Ca4GeP (space group P4/mmm), Cd substituting for Ca, 1 in 16 / DFT-LDA (remark: doubtful: it includes the strain energy of another functional's geometry) / energy of substitution 1.10 eV
NbWGe2Si2 (space group P4mm, no. 99), neutral vacant Nb site, 24-atom cell, from the pure elements / r2SCAN+D3(BJ) / formation enthalpy 4.49 eV